Computed values

C13H16AgBrN2 (P-1)
functional: r2SCAN+rVV10
second-order elastic constant C45: -3.7 GPa
second-order elastic constant C46: 1.4 GPa
second-order elastic constant C56: -2.0 GPa

LaNiAs (P63/mmc)
functional: DFT (r2SCAN)
ε″ (interband, 3 eV): 8.7
ε″ (interband, 5 eV): 7.6

GdCuO2 (R-3m)
functional: r2SCAN shifted to the HSE06 gap
n_⊥c (λ = 589 nm): 2.24
refractive index for 589 nm light polarised parallel to the c-axis: 2.07

BaHgSbF (P4/nmm)
functional: r2SCAN+rVV10
Fermi-level DOS including spin-orbit effects: 0.09 per eV per atom

Sr2Pd4AgGa3 (P-4m2)
functional: DFT (r2SCAN)
second-order elastic constant C11: 106 GPa
second-order elastic constant C12: 62.6 GPa
second-order elastic constant C13: 84.2 GPa
second-order elastic constant C33: 112 GPa
second-order elastic constant C44: 25.3 GPa
second-order elastic constant C66: 9.9 GPa

W2MoSe2S4 (P-6m2)
functional: r2SCAN+rVV10 shifted to the HSE06 gap
static refractive index n(0): 3.37
ion-clamped dielectric constant: 11.3
refractive index at a wavelength of 589 nm: 4.35
optical birefringence (λ → ∞): 0.739
589 nm birefringence: 1.797
photon energy at which the direct absorption coefficient reaches 1 μm⁻¹: 2.09 eV

RaSr2Bi2 (P-3m1)
functional: r2SCAN+rVV10
⟨V_Bader⟩(Ra): 37.6 Å³
⟨V_Bader⟩(Sr): 24.9 Å³
⟨V_Bader⟩(Bi): 70.5 Å³

LaPdAl4 (Pmma)
functional: DFT (r2SCAN)
V_zz(La): 6.99 ×10²¹ V/m²
lanthanum electric field gradient (EFG) asymmetry parameter: 0.24
magnitude of e²qQ/h at the La site: 34.8 MHz
La NQR frequency ν_NQR (highest line): 7.41 MHz
V_zz(Pd): 2.58 ×10²¹ V/m²
palladium electric field gradient (EFG) asymmetry parameter: 0.82

MnRuRhSn (F-43m)
functional: DFT (r2SCAN)
colour parameter L*: 74
CIELAB red-green coordinate a*: 0.00
CIE b*: -2
C* (CIELAB color): 2

anti-ThCr2Si2-type Dy2BiO2
functional: DFT (r2SCAN)
remark: 4f levels left out
computed energy gap including spin-orbit interaction: 0.00 eV
experimental value: band gap = 0 eV (ThCr2Si2 type, a metal, no gap)

C15H14ClCuN3O6 (P-1)
functional: r2SCAN+rVV10
net spin moment: 0.00 μB per atom

LaHf2Co2 (I4/mmm)
functional: DFT (r2SCAN)
second-order elastic constant C11: 167 GPa
second-order elastic constant C12: 99.3 GPa
second-order elastic constant C13: 81.3 GPa
second-order elastic constant C33: 142 GPa
second-order elastic constant C44: 18.7 GPa
second-order elastic constant C66: 57.3 GPa

V4MoSb4 (I4/m)
functional: DFT (r2SCAN)
net spin moment: 0.00 μB per atom

Zr2TaRh (P4/mmm)
functional: DFT (r2SCAN)
⟨V_Bader⟩(Zr): 14.9 Å³
⟨V_Bader⟩(Ta): 23.7 Å³
⟨V_Bader⟩(Rh): 22.2 Å³

Pd8Zn2Bi (C2/m)
functional: DFT (r2SCAN)
palladium 4d occupation number per atom: 9.4
centroid of the occupied Pd 4d PDOS (E_F = 0): -2.64 eV
zinc 3d occupation number per atom: 10
centroid of the occupied Zn 3d PDOS (E_F = 0): -7.10 eV
bismuth 6s occupation number per atom: 1.7
centroid of the occupied Bi 6s PDOS (E_F = 0): -11.51 eV

SbSe (P-3m1)
functional: hybrid DFT (HSE06)
computed VBM–CBM gap: 0.00 eV

CsBe2PH2 (Cmcm)
functional: DFT (r2SCAN)
convex hull distance ΔE_hull: 0.0 meV/atom
cohesive energy: 3.17 eV per atom
calculated density: 2.86 g/cc

SrYAgF6 (P-31c)
functional: r2SCAN shifted to the HSE06 gap
n_⊥c (λ = 589 nm): 1.48
refractive index for 589 nm light polarised parallel to the c-axis: 1.46

YbPdCu4 (F-43m)
functional: DFT (r2SCAN)
optical absorption per unit volume of a small spherical particle in water between 400 and 700 nm: 21 μm²/μm³
optical absorption per unit volume of a small spherical particle in water between 700 and 1350 nm: 3.8 μm²/μm³

DyBi2O4I (P4/mmm)
functional: r2SCAN shifted to the HSE06 gap
n_⊥c (λ = 589 nm): 2.59
refractive index for 589 nm light polarised parallel to the c-axis: 2.48

FrIF4 (I4/mcm)
functional: DFT (r2SCAN)
average volume per atom: 25.2 Å³ per atom

VCo2Cu (Fm-3m)
functional: DFT (r2SCAN)
optical absorption per unit volume of a small spherical particle in water between 400 and 700 nm: 7.7 μm²/μm³
optical absorption per unit volume of a small spherical particle in water between 700 and 1350 nm: 3.4 μm²/μm³

Zr2NiIr (P21/m)
functional: DFT (r2SCAN)
zirconium 4d occupation number per atom: 3.0
centroid of the occupied Zr 4d PDOS (E_F = 0): -2.47 eV
nickel 3d occupation number per atom: 8.8
centroid of the occupied Ni 3d PDOS (E_F = 0): -1.97 eV
iridium 5d occupation number per atom: 8.0
centroid of the occupied Ir 5d PDOS (E_F = 0): -3.21 eV

RbSr2USe5 (Immm)
functional: r2SCAN+rVV10
electron mass parallel to the a-axis: 3.6 m₀
electron mass parallel to the c-axis: 5.3 m₀
electron effective mass along [010]: 11 m₀

Ca6CuZn (I4/mmm)
functional: DFT (r2SCAN)
G-modulus: 14.0 GPa
Young's modulus E: 35.1 GPa
Poisson ratio (ν): 0.26
calculated density: 2.35 g/cc
hydrostatic bulk modulus: 24.1 GPa
elastic anisotropy (universal index): 0.21

C8H20I4N2O2Pb (C2/c)
functional: r2SCAN shifted to the HSE06 gap with spin–orbit coupling
static refractive index n(0): 2.08
ion-clamped dielectric constant: 4.32
refractive index at a wavelength of 589 nm: 2.14
optical birefringence (λ → ∞): 0.189
589 nm birefringence: 0.109
photon energy at which the direct absorption coefficient reaches 1 μm⁻¹: 1.56 eV

Y2Ru2In3 (C2/m)
functional: DFT (r2SCAN)
average volume per atom: 21.6 Å³ per atom

Ba2Zn7Ga (P-4m2)
functional: DFT (r2SCAN)
bulk resistivity times mean free path along the axis where the product is largest: 29.1 ×10⁻¹⁶ Ω m²

NaLaCdBr6 (P-31c)
functional: r2SCAN+rVV10
convex hull distance ΔE_hull: 66 meV/atom
cohesive energy: 3.44 eV per atom
calculated density: 4.31 g/cc

CsAuSeS2 (C2/c)
functional: r2SCAN+rVV10
sulfur 3p occupation number per atom: 4.6
DOS-weighted average of E − E_VBM over occupied S 3p states: -2.83 eV

ScNbN2 (P63/mmc)
functional: DFT (r2SCAN)
pressure derivative of the band gap: -1.8 meV/GPa
computed V(dE_g/dV): 0.50 eV
computed derivative of the smallest direct gap with respect to ln V: 0.50 eV
hydrostatic bulk modulus: 278 GPa

Fr3RbF4 (Cmmm)
functional: DFT (r2SCAN)
energy spacing of the two uppermost valence bands: 0.00 eV